{"compound": "4H-SiC", "space_group": "P63mc", "system": "interstitial Ti, 4H polytype, charge +4, atom: Ti with 6 C at 1.97 to 2.44 Å and 6 Si at 2.33 to 2.48 Å, part of the defect", "method": "PBEsol ΔSCF on r2SCAN geometries", "remark": "such values missed their lab check, which had only other elements; less sure, as charge may have moved towards the hole", "Ti 2p XPS chemical shift vs. Ti on the Si site (q = 0) [eV]": 1.66}
{"compound": "wurtzite aluminium nitride", "space_group": "P63mc, hexagonal", "system": "Ga substituting for Al neighboring Ti substituting for Al, charge +1, atom: Ti with 4 N at 1.92 Å, part of the defect", "method": "PBEsol ΔSCF on r2SCAN geometries", "remark": "such values missed their lab check, which had only other elements", "Ti 2p XPS chemical shift vs. Ti on the Al site (q = +1) [eV]": -0.05}
{"compound": "c-diindium trioxide", "system": "C substituting for O neighboring Ti substituting for In, charge +1, on the In site with 6 O at 2.13 to 2.23 Å, atom: Ti with 1 C at 1.94 Å and 5 O at 2.00 to 2.10 Å, part of the defect", "method": "PBEsol ΔSCF on r2SCAN geometries", "remark": "such values missed their lab check, which had only other elements; less sure, as charge may have moved towards the hole", "Ti 2p XPS chemical shift vs. Ti on the In site (q = +1) [eV]": -1.47}
{"compound": "rutile (titanium(IV) oxide)", "system": "Al substituting for Ti neighboring F substituting for O, charge 0, atom: Ti with 5 O at 1.83 to 1.95 Å and 1 F at 2.18 Å, 2.2 Å from the defect", "method": "PBEsol ΔSCF on r2SCAN geometries", "remark": "such values missed their lab check, which had only other elements", "Ti 2p binding energy shift with respect to the pristine bulk [eV]": -0.07}
{"compound": "a-ZrO2 between two TiN(001) contacts (5.2 extra O/nm²)", "system": "Ti atom (bonded to 5 N at 2.06 to 2.15 Å and 1 O at 2.15 Å; bonded to the added O; 2.2 Å into the electrode from the electrode's outer plane) at interstitial O (2.3 Å into the electrode from the electrode's outer plane) in a stack", "method": "r2SCAN ΔSCF", "remark": "atoms' shifts narrowly missed their lab check; one small model of the interface; includes a wider rearrangement of the stack; atoms move off their sites", "Ti 2p binding energy shift with respect to the same atom without the defect [eV]": 0.06}
{"compound": "amorphous HfO2 between TiN(001) electrodes", "system": "Ti atom (bonded to 5 N at 2.03 to 2.12 Å and 1 O at 2.21 Å; bonded to the added O; 4.2 Å into the electrode from the electrode's outer plane) at O on N's site (4.2 Å into the electrode from the electrode's outer plane) in a stack", "method": "PBEsol ΔSCF on r2SCAN geometries", "remark": "atoms' shifts narrowly missed their lab check; one small model of the interface; the stack has a lower, rebuilt form", "Ti 2p binding energy shift with respect to the same atom without the defect [eV]": -0.03, "initial-state contribution to the Ti 2p core-level shift relative to the same atom without the defect [eV]": 0.04, "final-state relaxation contribution to the Ti 2p BE shift vs. the same atom with no defect [eV]": -0.07}
{"compound": "2H-moly disulfide", "system": "O substituting for S neighboring Ti substituting for Mo, 2H polytype, at the measured lattice, charge -2, atom: Ti with 1 O at 2.02 Å and 5 S at 2.41 to 2.42 Å, part of the defect", "method": "HSE06 ΔSCF on r2SCAN geometries", "remark": "such values missed their lab check, which had only other elements", "Ti 2p XPS chemical shift vs. Ti on the Mo site (q = -2) [eV]": 0.24}
{"compound": "orthorhombic Hf0.5Zr0.5O2 between TiN(111) electrodes", "system": "Ti atom (bonded to 3 N at 2.09 to 2.13 Å and 2 O at 2.11 to 2.27 Å; bonded to the added O; in the electrode's outer plane that the polarization points towards) at interstitial O (1.4 Å outside the electrode's outer plane that the polarization points towards) in a stack", "method": "PBEsol ΔSCF on r2SCAN geometries", "remark": "atoms' shifts narrowly missed their lab check; one small model of the interface; the stack's own moments are left out", "Ti 2p binding energy shift with respect to the same atom without the defect [eV]": 0.22, "initial-state contribution to the Ti 2p core-level shift relative to the same atom without the defect [eV]": 0.26, "final-state relaxation contribution to the Ti 2p BE shift vs. the same atom with no defect [eV]": -0.04}